{"compound": "Zr-Ga compound Zr₂Ga", "space_group": "P6₃/mmc, #194", "system": "(101̄0) surface plane, 12.5 Å thick", "method": "PET-OMat-S (machine-learned potential)", "specific surface energy [J m-2]": 1.8}
{"compound": "HfRuGa5", "space_group": "P4/mmm", "system": "neutral Ru-on-Ga antisite (11-fold site), 28-atom cell, from the pure elements", "method": "PET-MAD-S 1.6 (machine-learned potential)", "formation energy E_f [eV]": 0.6}
{"compound": "VSn₃Se₈ (vanadium tin selenide)", "space_group": "P3̄m1, #164", "method": "DFT (LDA)", "magnetic moment per atom [Bohr magnetons per atom]": 0.1}
{"compound": "Sr-Pd-Au compound SrPd₂Au₄", "space_group": "I4/mmm, #139", "method": "DFT (r2SCAN)", "electronic density of states near the Fermi level (within about 0.4 eV) [states/eV per atom]": 0.335}
{"compound": "Cu3Au-type Pt₃Sn", "system": "Mo dopant on a Sn site, 1 out of 8", "method": "DFT (r2SCAN)", "electronic density of states near the Fermi level (within about 0.4 eV) [states/eV per atom]": 0.430, "spin polarization near EF [%]": 19.37, "total spin moment per cell [Bohr magnetons]": 1.896, "highest spin moment of any atom [Bohr magnetons]": 1.320}
{"compound": "Bi2Sb4Se4Te5", "space_group": "P1", "method": "rVV10", "calculated energy gap between occupied and unoccupied states [eV]": 0.139}
{"compound": "CuGeAsSe", "space_group": "R3m, #160", "method": "DFT-PBEsol", "electronic density of states near the Fermi level (within about 0.4 eV) [states/eV per atom]": 0.192}
{"compound": "TaPt4", "space_group": "I4/m", "system": "(100) surface, 12.5 Å film", "method": "hybrid DFT (HSE06)", "calculated bandgap energy [eV]": 0.0}
{"compound": "Ta₂W₂SSe₇", "space_group": "P3m1, #156", "method": "MS0", "electronic density of states near the Fermi level (within about 0.4 eV) [states/eV per atom]": 0.350}
{"compound": "Li₂ThTl₂S₄ (lithium thorium thallium sulfide)", "space_group": "C2/m, #12", "system": "neutral native Tl interstitial, 36-atom cell, chemical potentials of the pure elements", "method": "MACE-MPA-0 (machine-learned potential)", "formation energy E_f [eV]": 0.8}
{"compound": "Sr₂NiH₅ (strontium nickel hydride)", "space_group": "I4mm, #107", "system": "(100) surface plane, 5.2 Å thick", "method": "DFT-PBEsol", "WF [eV]": 2.1}
{"compound": "Zr-Pt-Zn compound ZrPt₆Zn₅", "space_group": "C2/m, #12", "system": "neutral Zn-site vacancy (site 2 of 3), 36-atom cell, chemical potentials of the pure elements", "method": "hybrid DFT (HSE06)", "remark": "doubtful: it includes the strain energy of another functional's geometry", "formation energy E_f [eV]": 1.5}
{"compound": "Co-Pt-Ni compound Co₂PtNi₈", "space_group": "C2/m, #12", "system": "(001) surface plane, 10.7 Å thick", "method": "hybrid DFT (HSE06)", "remark": "doubtful: the cells may be in different spin or electronic states, so their differences needn't come from the stated change", "electronic density of states near the Fermi level (within about 0.2 eV) [states/eV per atom]": 0.209, "spin polarization near EF [%]": 13.73, "highest spin moment of any atom [Bohr magnetons]": 2.296}
{"compound": "IrO2", "space_group": "Pa-3", "method": "HISS", "electronic density of states near the Fermi level (within about 0.4 eV) [states/eV per atom]": 0.528}
{"compound": "Cd₄Se₃Te", "space_group": "Pc, #7", "method": "hybrid DFT (HSE06)", "calculated largest Eg near the Fermi energy [eV]": 1.424, "calculated energy gap between occupied and unoccupied states [eV]": 1.424}
{"compound": "Sc₂TaNbGe₂ (scandium tantalum niobium germanide)", "space_group": "P4̄m2, #115", "system": "(001) surface plane, 14.7 Å thick", "method": "hybrid DFT (HSE06)", "calculated bandgap energy [eV]": 0.0}
{"compound": "SrCoGe2O6", "space_group": "C2/c", "method": "r2SCAN+rVV10", "calculated bandgap energy [eV]": 1.6}
{"compound": "Sc-Fe compound ScFe₁₂", "space_group": "Immm, #71", "method": "DFT (r2SCAN)", "cell parameter a [angstrom]": 4.754, "b [angstrom]": 8.366, "c-axis lattice parameter [angstrom]": 8.366}
{"compound": "InAlTe₂ (indium aluminum telluride)", "space_group": "R3m, #160", "system": "(112̄0) surface plane, 4.1 Å thick", "method": "DFT (r2SCAN)", "average nearest-neighbour interatomic distance [angstrom]": 2.829, "film thickness (nucleus to nucleus) [angstrom]": 2.568, "minimum distance between any two atoms [angstrom]": 2.669}
{"compound": "La₂Ag₂O₅ (lanthanum silver oxide)", "space_group": "C2/m, #12", "method": "DFT (r2SCAN)", "cell volume per atom [Å3/atom]": 15}
{"compound": "NaMg₂AlSe₄ (sodium magnesium aluminum selenide)", "space_group": "I4̄2m, #121", "system": "(100) surface plane, 15.7 Å thick", "method": "DFT-PBEsol", "specific surface energy [J m-2]": 0.6}
{"compound": "Zn₅Se₄Te", "space_group": "Imm2, #44", "system": "neutral native Zn interstitial, 30-atom supercell", "method": "hybrid DFT (HSE06)", "calculated largest Eg near the Fermi energy [eV]": 1.161, "calculated energy gap between occupied and unoccupied states [eV]": 0.801}
{"compound": "Zr₃GeO₈", "space_group": "I4̄2m, #121", "system": "Re dopant on a Zr site (4-fold site), 16.7% Re-doped", "method": "DD-r2SCANH", "remark": "doubtful: differences from other cells or methods may come from unequal k-meshes, smearings or other settings", "highest spin moment of any atom [Bohr magnetons]": 1.743}
{"compound": "A15 Nb3Sn", "space_group": "Pm-3n", "system": "V substituting for Sn, 1 in 8", "method": "r2SCAN+SOC", "electronic density of states near the Fermi level (within about 0.4 eV) [states/eV per atom]": 1.009}